DFT results

| compound | space group | case | method | remark | result |
|---|---|---|---|---|---|
| NbW₃Mo₆(100) surface | P2₁/m | film thickness 14.9 Å | r²SCAN | - | mean distance to the nearest neighbour 2.660 Å; distance between the film's outermost nuclei 13.94 Å; shortest distance between two atoms 2.536 Å |
| Cs₂K₂CdAsP | R3m | - | PBEsol | - | calculated band gap 0.66 eV |
| Y6As3TeS2 | C2/m | neutral Y vacancy (next to 3 As, 1 S and 2 Te), 36-atom cell, from the pure elements | MACE-MPA-0 (machine-learned potential) | - | defect formation energy 2.12 eV |
| NbMo₅(010) surface | C2/m | film thickness 6.7 Å | HSE03 | - | work function 4.71 eV |
| Th3P4-type Np3As4 | I-43d | Sb substituting for As, 1 in 16 | AM05 | - | density of states within about 0.4 eV of the Fermi level 2.591 states/eV per atom; spin polarisation near the Fermi level 86.59 %; net spin moment of the cell 36.81 μB; largest spin moment on one atom 3.168 μB |
| Au₃Cu₈ | C2/m | neutral Cu vacancy (site 3 of 4), Au-rich environment, 33 atoms per supercell | HSE06 | doubtful: it includes the strain energy of another functional's geometry | defect formation energy 0.75 eV |
| Ti₃NbRu₄(110) surface | P4/mmm | film thickness 10.8 Å | r2SCAN+rVV10 | - | surface energy 2.91 J/m² |
| LiNbO3-type lithium metatantalate | - | Te incorporated on the Ta sublattice, doped with 7.14% tellurium | PBEsol | - | net spin moment of the cell 1 μB; largest spin moment on one atom 0.156 μB |
| HfGe₃Si₂N₈ | R3m | neutral N vacancy (next to 2 Ge and 2 Si), pure-element reservoirs, 28-atom supercell | PBEsol | - | defect formation energy 3.27 eV |
| BaCuSb(112̄0) surface | P6₃/mmc | film thickness 4.5 Å | r²SCAN | - | mean distance to the nearest neighbour 2.720 Å; distance between the film's outermost nuclei 2.493 Å; shortest distance between two atoms 2.477 Å |
| Mg₄SiGeO₈ | F4̄3m | - | mTASK | - | hole mass (harmonic mean over directions) 2.174 m_e |
| Mg₂HgZnTe₄ | Pm | neutral native Mg interstitial, pure-element reservoirs, 32-atom supercell | HSE06 | doubtful: it includes the strain energy of another functional's geometry | defect formation energy -0.18 eV |
| ordered Ta₇W₀.₅Mo₀.₅ | P4/mmm | neutral Ta vacancy (site 2 of 5), pure-element reservoirs, 32-atom supercell | PET-OMAD-S (machine-learned potential) | - | defect formation energy 2.73 eV |
| CsCu4S3 | P4/mmm | Mn substituting for Cu, 1 in 16 | HSE06 | doubtful | substitution energy -1.86 eV |
| Sr2ZnGa2 | C2/m | (010) surface, 7.1 Å film | HSE12 | doubtful: it includes the strain energy of another functional's geometry | surface energy 0.78 J/m² |
| AlAsSiS | P3m1 | free-standing 2D crystal, thickness 1 layer | LDA | - | calculated smallest direct gap 2.296 eV |
| NiSeS | P213 | (001) surface, 8.5 Å film | MACE-MPA-0 (machine-learned potential) | - | surface energy 0.16 J/m² |
| CaLa₁₃Zr₂ | Amm2 | mid pair | r²SCAN | - | density of states within about 0.4 eV of the Fermi level 1.460 states/eV per atom |
| AgAuS2 | C2/m | (010) surface, 5.4 Å film | r²SCAN | - | surface energy 1.09 J/m² |
| VWMoPd | I4mm | - | PBEsol | - | energy of formation -0.05 eV per atom |
| LaOsGe3 | I4mm | - | optB86b-vdW | - | density of states within about 0.4 eV of the Fermi level 0.382 states/eV per atom |
| GdTiO3 | Pnma | (100) surface, 5.6 Å film | PBEsol | - | surface energy 1.30 J/m² |
| Mg2NiGa3 | - | (010) film, about 8 Å thick (on the ordered crystal's own axes), with Cd for the outermost Mg | HSE06 | - | calculated band gap 0.00 eV |
| CrCoB | Fmmm | neutral B vacancy, 36 atoms/cell | PBEsol | - | density of states within about 0.4 eV of the Fermi level 0.981 states/eV per atom; spin polarisation near the Fermi level -3.09 %; net spin moment of the cell 8.5 μB; largest spin moment on one atom 0.681 μB |
| T2-phase Ta₅B₂Ge | - | - | PBEsol | - | density of states within about 0.4 eV of the Fermi level 0.342 states/eV per atom |
| ytterbium oxide bromide (YbOBr) | P4/nmm | free-standing 2D crystal, 3-layer | HSE06+D3(BJ) | doubtful | work function 7.58 eV |
| La₂Y₃(0001) surface | R3̄m | film thickness 14.5 Å | r²SCAN | - | density of states within about 0.2 eV of the Fermi level 1.815 states/eV per atom |
| B13C2 | R-3m | - | HSE06 | - | density of states within about 0.4 eV of the Fermi level 0.179 states/eV per atom |
| Zr₂Ti₂CrN₅ | I4mm | neutral Zr vacancy (site 2 of 2), 50 atoms/cell | HSE06 | not the ground state | largest spin moment on one atom 2.681 μB |
| GaAl₂PAs₂(001) surface | Immm | film thickness 11.3 Å | optB88-vdW | - | density of states within about 0.2 eV of the Fermi level 0.285 states/eV per atom |
| WTi3O8 | Immm | neutral O vacancy (site 1 of 3), 36-atom cell, from the pure elements | PBEsol | doubtful | defect formation energy 5.32 eV |
| kesterite copper zinc tin sulfide | - | Sc incorporated on the Cu sublattice (site 1 of 2), substitution level 1/8 | PBEsol | - | substitution energy -1.46 eV |